DFT results

HSE06 (relaxed in HSE06) + transition-state theory with r2SCAN prefactors predicts that amorphous indium gallium oxide (1:2 In:Ga) with one O replaced by F (site-averaged value) (remark: a learned potential made the glass; not checked against measurements; a lower hop is often missed; one hop doesn't show how mobile it is) has a log10 ν for the lowest-barrier F move to another site, ν in s⁻¹, q = +1, at 100 °C of -10.1, a log10 ν for the lowest-barrier F move to another site, ν in s⁻¹, q = +1, at 250 °C of -3.4 and a log10 ν for the lowest-barrier F move to another site, ν in s⁻¹, q = +1, at 400 °C of 0.3.
HSE06 + transition-state theory with r2SCAN prefactors gives N2 as a molecular interstitial in an amorphous oxide with cation composition In:Zn = 1:1 (averaged over sites lining the voids) (remark: a learned potential made the glass; not checked against measurements; a lower hop is often missed; one hop doesn't show how mobile it is) a log10 k for the minimum-barrier hop of N2 to a new site (k in s⁻¹), q = 0, at 100 °C of -8.6, a log10 k for the minimum-barrier hop of N2 to a new site (k in s⁻¹), q = 0, at 250 °C of -2.4 and a log10 k for the minimum-barrier hop of N2 to a new site (k in s⁻¹), q = 0, at 400 °C of 1.0.
r2SCAN + transition-state theory gives an O vacancy holding one H in amorphous Sn-Zn oxide (Sn:Zn = 1:1) (site-averaged value) (remark: a learned potential made the glass; not checked against measurements; only 4 of 12 sites gave a value) a log10 of the hop rate (s⁻¹) for the lowest-barrier H jump between metal atoms, charge state +1, 100 °C of -1.1, a log10 of the hop rate (s⁻¹) for the lowest-barrier H jump between metal atoms, charge state +1, 250 °C of 2.9 and a log10 of the hop rate (s⁻¹) for the lowest-barrier H jump between metal atoms, charge state +1, 400 °C of 5.1.
HSE06 + transition-state theory with r2SCAN prefactors predicts that interstitial H in amorphous In-Zn-O with an In/Zn atomic ratio of 1/5 (site-averaged value) (remark: a learned potential made the glass; not checked against measurements; only 8 of 24 sites gave a value; a larger cell would probably lower r2SCAN's barrier at most sites) has a log10 of the hop rate (s⁻¹) for the lowest-barrier jump of metal-bound H to form a hydroxyl, charge state -1, 100 °C of -0.4.
HSE06 + transition-state theory with r2SCAN prefactors gives O at an interstitial site in amorphous In-Ga-Zn oxide (In:Ga:Zn = 2:1:3 at. ratio) (site-averaged value) (remark: a learned potential made the glass; not checked against measurements; it may sooner change its charge at some sites; a lower hop is often missed) a decimal logarithm of the per-second rate at which the extra oxide ion moves on over the lowest barrier, charge -2, at 100 °C of -0.3, a decimal logarithm of the per-second rate at which the extra oxide ion moves on over the lowest barrier, charge -2, at 250 °C of 3.5 and a decimal logarithm of the per-second rate at which the extra oxide ion moves on over the lowest barrier, charge -2, at 400 °C of 5.6.
HSE06 (relaxed in HSE06) + transition-state theory with r2SCAN prefactors gives a substitutional fluorine impurity (F_O) in amorphous In-Ga-Zn-O of composition In:Ga:Zn = 1:1:2 (site-averaged value) (remark: a learned potential made the glass; not checked against measurements; a lower hop is often missed; one hop doesn't show how mobile it is) a log10 ν for the lowest-barrier F move to another site, ν in s⁻¹, q = +1, at 100 °C of -9.0, a log10 ν for the lowest-barrier F move to another site, ν in s⁻¹, q = +1, at 250 °C of -2.7 and a log10 ν for the lowest-barrier F move to another site, ν in s⁻¹, q = +1, at 400 °C of 0.9.
r2SCAN + transition-state theory predicts that an O vacancy holding two H in amorphous In-Ga-Zn oxide (In:Ga:Zn = 4:2:3) (mean over sites) (remark: a learned potential made the glass; not checked against measurements; in r2SCAN it would probably ionise first at some sites; leaves out hops that are too fast for the theory, which lowers the mean) has a log10 of the hop rate (s⁻¹) for the lowest-barrier H jump between metal atoms, charge state 0, 400 °C of 8.3.
HSE06 (relaxed in HSE06) + transition-state theory with r2SCAN prefactors predicts that O-vacancy defect in a-In-Ga-Zn-O of metal composition In:Ga:Zn = 2:3:1 (atomic) (site-averaged value) (remark: a learned potential made the glass; not checked against measurements; leaves out hops that are too fast for the theory, which lowers the mean) has a log10(k/s⁻¹) for the lowest-barrier vacancy jump at 400 °C, q = +2 of 7.8.